First-principles data

Within PBEsol, Zr2TiVN4 [P3m1] is found to have a B0 of 278 GPa.
Within HSE06, Mg2Hg2Se3Te [P3m1] (under biaxial strain of -1% in the (0001) plane) is found to have an atomic volume of 29 Å^3/atom.
WPd3 [I4/mmm] (at 5 GPa) was studied in r2SCAN (remark: without LO-TO splitting), where its highest phonon wavenumber at q = 0 (without LO–TO splitting) equals 236 cm⁻¹.
Within r2SCAN, Ti4Ni4In2SbP [I-4] is found to have an atomic volume of 16 Å^3/atom.